First-principles data

Crystal, Space group, Theory, Volume [Å³/atom]
MgZn2N2, "P-3m1, no. 164", DFT (r2SCAN), 10.9
V6MnGe, P4/mmm, DFT (r2SCAN), 13.1
epsilon-FeSi, P213, DFT (PBEsol), 10.7
TiSnO4, "Cmmm, no. 65", r2SCAN+U, 11.3